With MACE-MPA-0+D3(BJ) (machine-learned potential), we obtain for SrMg7O8 [P3m1] a VRH shear modulus G of 34.74 GPa, an aggregate Young's modulus Y (VRH) of 94.00 GPa, a C11 of 155.8 GPa, a C12 of 97.68 GPa, a C13 of 78.68 GPa and a C33 of 142.6 GPa. Calculations on CuCd2As2O8 [P-1] with MACE-MPA-0 (machine-learned potential) yield a VRH shear modulus G of 21.27 GPa, an aggregate Young's modulus Y (VRH) of 56.77 GPa, a Poisson's ratio (Voigt–Reuss–Hill average) of 0.334, a longitudinal sound speed in the polycrystalline material of 4.149 km s⁻¹, an aggregate shear-wave velocity VS of 2.069 km s⁻¹ and a θD from the mean sound velocity of 283.1 K. Calculations on SrSi2 (strontium disilicide) [P63/mmc] with PET-OMat-S (machine-learned potential) yield a VRH shear modulus G of 28.05 GPa, an aggregate Young's modulus Y (VRH) of 71.32 GPa, a C11 of 96.72 GPa, a C12 of 51.87 GPa, a C13 of 33.00 GPa and a C33 of 60.68 GPa. With MACE-MPA-0 (machine-learned potential), we obtain for YScSb [P4/nmm] a VRH shear modulus G of 42.42 GPa, an aggregate Young's modulus Y (VRH) of 106.1 GPa, a C11 of 108.5 GPa, a C12 of 60.87 GPa, a C13 of 39.03 GPa and a C33 of 142.1 GPa.